First-principles data

* monoclinic arsenic(III) telluride: r2SCAN+rVV10 magnetic moment 0.00 Bohr magnetons per atom